Compound	Symmetry	Theory	Formation enthalpy [eV/atom]
Ag3TeBr	R3, no. 146	r2SCAN+rVV10	-0.20
Hf3Se2Br6	P2/m, no. 10	rev-vdW-DF2	-1.25